Calculated properties

DFT (r2SCAN) run on SrAg2Zn (R-3m), (11-20)-oriented surface, 9.1 Å thin film finished: workfunction = 3.5 eV